DFT results

| compound | theory | remark | result |
|---|---|---|---|
| amorphous Si0.8Sn0.2O2 on 4H-SiC | r²SCAN with hybrid band edges | a learned potential made the glass | VBM of 4H-SiC relative to Si0.8Sn0.2O2 3.267 eV |
| amorphous Al2O3 with a crystalline HfNbN2 metal gate | r2SCAN | a learned potential made the glass | work function of the separated electrode 4.565 eV; work of adhesion Wad for rigid separation 0.899 J m⁻² |